(0001) face of beta-Si3N4 carrying 6.0 NH2 and 6.0 NH groups per square nanometer, etch step (*N)2(*NH)SiH + HF(g) + H2O(g) → (*N)2SiHF···*NH2 + H2O(g) (HF adding across the Si-N back bond (to *NH), with H2O as the proton's relay), 1.50 nm² cell by r2SCAN+rVV10 (remark: not checked against measurements) → E_coads (both molecules before reaction, negative when bound) -1.44 eV
carbon on the oxygen site near the interface of a-HfO2 on a-InGaZn4O7, 6.2 Å into the amorphous InGaZn4O7 from interface 1 by TASK (remark: one site in one model; a metastable level in HSE06; the glass itself may hold the carrier; includes a wider rearrangement of the stack; an unsure charge correction; the same calculation in HSE06 missed its lab check) → thermodynamic transition level ε(+5/+4) relative to the valence band maximum of amorphous InGaZn4O7 0.40 eV
reaction Al(CH3CH(CH2)CH3)3* → Al(CH3CH(CH2)CH3)2* + CH3CH(CH2)CH3* on Al/Ni-terminated NiAl(110) precovered with 1.8 PF3 per nm², 1.64 nm² cell by rev-vdW-DF2 (remark: this method missed its lab check on clean surfaces' barriers; an adsorbed state may be short-lived; the saddle has no imaginary mode on a rigid slab) → reaction barrier measured from the adsorbed reactant 0.23 eV
β-Ga2O3 (C2/m), vanadium (V, which isn't a vacancy) on Ga's site, on the Ga site with 4 O neighbours at a mean 1.84 Å, net spin 0 μB at charge +2 and 1 μB at charge +1, in a metastable form at charge +1 by DFT-HSE06 (remark: such values missed their lab check) → reorganization energy in charge state +2, from the optimized geometry of charge state +1 1.27 eV, Huang–Rhys factor on the q = +2 potential energy surface, starting from the q = +1 structure 25, effective phonon energy ħΩ in charge state +2, along the +2/+1 configuration coordinate 45 meV, reorganization energy in charge state +1, from the optimized geometry of charge state +2 1.33 eV, Huang–Rhys factor on the q = +1 potential energy surface, starting from the q = +2 structure 26, effective phonon energy ħΩ in charge state +1, along the +2/+1 configuration coordinate 46 meV
amorphous InGaZnO4, Ga atom (bonded to 5 O; to 4 O without the defect; 2.65 Å from the defect) at interstitial H (charge +1; as a hydroxyl; nearest metals Ga at 2.6 Å, In at 2.7 Å, In at 2.7 Å, Ga at 3.0 Å and Zn at 3.4 Å) by HSE06 on r2SCAN geometries (remark: such values missed their lab check; a learned potential made the glass; includes a lasting rearrangement of the glass) → C_Q(⁷¹Ga) -25.5 MHz
hexagonal boron nitride, boron-site vacancy, net spin 1 μB at charge 0 and 2 μB at charge -1 by DFT-HSE06 (remark: may be a broken-symmetry spin state; such values missed their lab check) → FWHM at 0 K of the luminescence from electron capture by a centre of charge 0 0.49 eV, free-to-bound emission linewidth at 0 K (hole capture in charge state -1) 0.49 eV
tetragonal Nb4N3 (No. 139), cadmium diffusion by exchange with a vacancy, on Nb's site, paired with a vacancy of Nb by optB86b-vdW on r2SCAN geometries (remark: not checked against measurements; activation energies built on it missed their lab check) → activation energy for migration within the (001) plane 3.51 eV, upper-bound activation energy for migration in three dimensions 4.03 eV, E_saddle,max (solute hops) − E_min (solute–vacancy pair) 2.18 eV
(111) surface of TiN with a full oxygen overlayer where the next nitrogen layer would lie and hydrogen on every third oxygen atom, intact adsorbed MeOH, coverage 1.08 per nm² by r2SCAN on r2SCAN+rVV10 geometries (remark: an idealized termination) → surface work function in the presence of the adsorbate 3.52 eV
BPSG with an atomic ratio B:P:Si = 3:2:14 (modeled as Si28B6P4O75), one HF molecule, at one cell's bottleneck, in a ring of 7 Si, 1 B, 3 P and 11 O atoms, centred 2.33 Å from the nearest atom of the undisturbed glass, closest contact H to O 1.65 Å by transition-state theory on r2SCAN+rVV10 (remark: not checked against measurements; the glass is a bond-switching model; may hold only below about 10^1 Pa; for the intact gas, which may also react with the glass; uncertain by an order of magnitude or more; a real film may be far more permeable) → log10 permeability coefficient (mol m⁻¹ s⁻¹ Pa⁻¹) for that cell at 25 °C, dilute gas -12.3
solid Os(cod)(C7H5F3) (C7H5F3 has SMILES FC(F)(F)c1ccccc1), molecular crystal, space group P212121, 4 formula units per primitive cell, hypothetical packing copied from the Ru analogue by r2SCAN+rVV10//rev-vdW-DF2 (remark: the same calculation in rev-vdW-DF2 missed its lab check on differences between like compounds) → ΔE_sub (static, no vibrations) 120.7 kJ/mol, ΔH_sub(298 K) estimated as ΔE_static − 2RT 115.7 kJ/mol
thermal ALD of nickel on Ni(111) with Ni(CH2CHCH2)2 as the precursor, followed by CH3CH2I and then H2, doses: 10 Pa for 2 s then 100 Pa for 10 s then 100 Pa for 10 s, with 5 s purges by a mean-field microkinetic model on rev-vdW-DF2 (worse than guessing on published processes) (remark: this model missed its lab check; the model has no sink for the precursor's carbon, so any that stays limits growth; no sign that the precursor is stable; the precursor may go on decomposing, so the real window may end far lower; the film may be impure; by-products leave only because the model's crowding weakens their binding) → high-temperature end of the ALD window for a scan from 50 to 400 °C 250 °C
SiHI3 on the Si/Ti-terminated C54 TiSi2(131) surface (a < b < c setting) by r2SCAN+rVV10//rev-vdW-DF2 (remark: the same calculation in rev-vdW-DF2 missed its lab check on binding energies; some starts fell apart, so it may be short-lived) → adsorption Gibbs free energy ΔG_ads(T, p) at T = 200 °C and p = 10 Pa, harmonic approximation -1.52 eV, adsorption Gibbs free energy ΔG_ads(T, p) at T = 300 °C and p = 10 Pa, harmonic approximation -1.26 eV, adsorption Gibbs free energy ΔG_ads(T, p) at T = 400 °C and p = 10 Pa, harmonic approximation -1.01 eV
amorphous In-Ga-Zn-O (In:Ga:Zn = 5:1:6), O atom (bonded to 3 In and 1 Zn; 3.24 Å from the defect) at interstitial H (charge +1; as a hydroxyl; nearest metals In at 2.6 Å, In at 2.6 Å, Zn at 2.7 Å, Zn at 2.7 Å and In at 3.0 Å) by DFT-r2SCAN (remark: such values missed their lab check; a learned potential made the glass) → oxygen-17 quadrupolar coupling C_Q 2.89 MHz, asymmetry parameter of the nuclear quadrupole interaction 0.36
gas-phase protolysis Ni(CH2CHCH2)Cp + CH3C(O)OH → Ni(CH3C(O)O)Cp + CH3CHCH2 by ωB97X-D3(BJ) → entropy change from separated reactants to the triplet-path TS at 298 K and 1 bar -151.7 J/(mol K), ZPE term in the triplet-channel enthalpy barrier referenced to infinitely separated reactants -12.4 kJ/mol
alpha-Al2O3 (R-3c), Li on Al's site, charge -1, spin 1/2, about C1 symmetry, nucleus: O with 3 Al at 1.79 to 1.90 Å and 1 Li at 1.90 Å, 2.95 Å from the atom with the most spin by DFT-HSE06 → p contribution to the site's PAW-sphere spin magnetisation 0.017 electrons
amorphous In-Ga mixed oxide with a molar In-to-Ga ratio of 1:1, O atom (bonded to 2 In and 1 Ga; 2.97 Å from the defect) at an O vacancy with one H 2.4 Å away (charge -1; as H on metal; the missing O was bonded to 1 In and 2 Ga; the metals nearest to the vacant site are Ga at 1.3 Å, In at 1.9 Å, Ga at 2.2 Å, Ga at 3.6 Å and In at 3.6 Å) by HSE06 on r2SCAN geometries (remark: such values missed their lab check; a learned potential made the glass; metals trap two of the electrons, and in HSE06 such forms are almost never as stable as charge +1) → oxygen-17 quadrupolar coupling C_Q 5.91 MHz